Formula  Space group  System  Theory  Remark  Result
MgZn₂O₃  C2/m  -0.75% biaxial strain in the (001) plane  DFT-PBEsol  doubtful  hole mass (harmonic mean over directions) 0.928 m_e
ScB₇N₈  Cm  +3% uniaxial strain along [010]  PBE+D3(BJ)  doubtful  hole mass (harmonic mean over directions) 2.005 m_e
Cu₂InAlO₄  P2/m  -0.8% biaxial strain in the (001) plane  DFT-PBE  -  hole mass (harmonic mean over directions) 1.178 m_e; energy relative to the unstrained cell 1.329 meV/atom; mean in-plane stress, positive in tension -1.998 GPa
Ge₂SSe  P2₁/m  +1.5% uniaxial strain along [010]  DFT (LDA)  -  hole mass (harmonic mean over directions) 0.326 m_e; energy relative to the unstrained cell 0.978 meV/atom; uniaxial stress, positive in tension 1.104 GPa
Au₂AsPO₈  C2  -  DFT-PBE  -  hole mass (harmonic mean over directions) 2.492 m_e
GeSi₉  I-4m2  -  PW91  -  hole mass (harmonic mean over directions) 0.195 m_e
Ge₅Si₇  Cm  -0.5% biaxial strain in the (001) plane  GFN1-xTB (tight binding)  doubtful: the gap is so narrow that the bands may be inverted  hole mass (harmonic mean over directions) 0.215 m_e
AgCu₇O₄  C2/m  +4.5% biaxial strain in the (001) plane, other dimensions held  DFT-PBE  -  hole mass (harmonic mean over directions) 0.831 m_e; energy relative to the unstrained cell 30.67 meV/atom; mean in-plane stress, positive in tension 6.993 GPa
Sn₄S₂SeTe  -  isolated sheet, on the lattice of Ge4S2SeTe  DFT-PBE  -  hole mass (harmonic mean over directions) 0.176 m_e
In₃GaSe₃S  P3m1  -1.5% biaxial strain in the (0001) plane  PBE+D3(BJ)  -  hole mass (harmonic mean over directions) 0.235 m_e; energy relative to the unstrained cell 3.744 meV/atom; mean in-plane stress, positive in tension -1.368 GPa
zinc-blende GeC  F-43m  +3% biaxial strain in the (001) plane  DFT (LDA)  -  hole mass (harmonic mean over directions) 0.336 m_e; energy relative to the unstrained cell 23.45 meV/atom; mean in-plane stress, positive in tension 10.13 GPa
SiSn  R3m  -  DFT (r2SCAN)  -  hole mass (harmonic mean over directions) 0.125 m_e